CoFe4Ni15 [P4/mmm, #123]
functional: r²SCAN+rVV10
density of electronic states g(E) within roughly 0.4 eV on either side of the Fermi level: 0.707 states/eV per atom
spin polarization P close to the Fermi level: -59.60 %
largest single-site spin moment (m_max): 3.216 μ_B

CaZnSiGeN4 [I-4], +1% biaxial strain in the (001) plane
functional: DFT-PBEsol
volume: 11.9 Å³/atom